First-principles data

Calculations on an N atom (in C12H31MoN4, which has no bond to the surface; bonded to 2 C and Mo) of reacted Mo(NtBu)2(NMe2)2 (turned into C12H31MoN4 (with H from the slab, with no bond to the surface)) on ruthenium (0001) bearing a complete H adlayer in the fcc positions (coverage = 0.63/nm2) with r2SCAN ΔSCF on r2SCAN+rVV10 geometries (remark: not checked against measurements; other products may be lower) yield an initial-state part of the N 1s shift (relative to N bonded to 2 C and Mo in gaseous Mo(NtBu)2(NMe2)2, after adding the adsorbate-free surface's work function) of 2.57 eV.